Simulation summary

## Ta2Nb2VMoN6 (P-6)
DFT-PBE results
density of electronic states g(E) within roughly 0.4 eV on either side of the Fermi level: 0.365 states/eV per atom

## Mg2LaPd9 (R-3m, rhombohedral), constrained to the Mg2LaNi9 lattice
DFT-PBEsol results
density of electronic states g(E) within roughly 0.4 eV on either side of the Fermi level: 0.524 states/eV per atom